First-principles data

Formula; Space group; Theory; Result
Mg2Co3Ga4; Fmmm; r2SCAN+SOC; "magnetic anisotropy constant 0.081 MJ/m³; magnetic anisotropy energy 0.022 meV per magnetic atom"
orthorhombic Fe₂Ni₅Rh; Pbam, no. 55; r2SCAN+SOC; "magnetic anisotropy constant 0.18 MJ/m³; magnetic anisotropy energy 0.015 meV per magnetic atom; magnetic anisotropy field 0.34 T; magnetic hardness parameter 0.35; bound on the energy product 274 kJ/m³"
hexagonal Ta₆FeAs₂; P6̄2m, no. 189; r2SCAN+SOC; "magnetic anisotropy constant 0.61 MJ/m³; magnetic anisotropy energy 0.56 meV per magnetic atom"
NbV2Sn; P4/mmm; r2SCAN+SOC; "magnetic anisotropy constant 0.10 MJ/m³; magnetic anisotropy energy 0.021 meV per magnetic atom"
hexagonal CaFe₃Si₂; P6₃/mmc, no. 194; r2SCAN+SOC; "magnetic anisotropy constant 0.34 MJ/m³; magnetic anisotropy energy 0.067 meV per magnetic atom; magnetic anisotropy field 1.2 T; magnetic hardness parameter 0.90; bound on the energy product 107 kJ/m³"
tetragonal MnPd₁₂Pt₃; P4/mmm, no. 123; r2SCAN+SOC; "magnetic anisotropy constant -0.54 MJ/m³; magnetic anisotropy energy -0.81 meV per magnetic atom"
tetragonal Hf₄FeCu; P4/mmm, no. 123; r2SCAN+SOC; "magnetic anisotropy constant 2.80 MJ/m³; magnetic anisotropy energy 1.9 meV per magnetic atom"
orthorhombic ScFeGa; Imma, no. 74; r2SCAN+SOC; "magnetic anisotropy constant 0.19 MJ/m³; magnetic anisotropy energy 0.056 meV per magnetic atom; magnetic anisotropy field 1.2 T"